Simulation summary

With r2SCAN+rVV10, we obtain for Ta14Re2PdSe2 (I4/mmm, No. 139) a spin polarization of the current (negative for minority spin) of 0.0 %.